Crystal & Space group & Functional & Result \\
\hline
amorphous Ge8Se60Te32 & - & r²SCAN & static relative permittivity 14.113 \\
NiPS4 & P-1 & r2SCAN+rVV10 shifted to the HSE06 gap & refractive index n (λ = 589 nm) 2.21 \\